Simulation summary

When Cs$_2$LiScBr$_6$ (R$\bar{3}$m) is calculated with r2SCAN+rVV10, the mean atomic volume is 31.4 Å³ per atom.

We ran DFT-PBE on BaNi$_2$P$_2$ (I4/mmm) and found that its mean atomic volume is 18.6 Å³ per atom.

When CaThPt$_3$ (Cmmm) is calculated with r2SCAN+rVV10, the mean atomic volume is 21.3 Å³ per atom.

We ran r2SCAN+rVV10 on RhTlGe (P4/nmm) (no spin) and found that its mean atomic volume is 22.6 Å³ per atom.